DFT results

Gd<sub>2</sub>CN<sub>2</sub>O<sub>2</sub> in P-3m1 by hybrid DFT (HSE06) → net magnetic moment 2.00 μB/atom
RbFeGaF<sub>6</sub> in P312, [0001]–[1-100] shear strain: +2.4% by LDA+U → net magnetic moment 0.44 μB/atom
CsCl-type CoSi, collinear AFM, moments changing sign from one (111) plane to the next by WC → net magnetic moment 0.00 μB/atom
Fe<sub>7</sub>Ni<sub>2</sub> in P-3m1, +3.6% biaxial strain parallel to (0001) by BEEF-vdW → net magnetic moment 2.19 μB/atom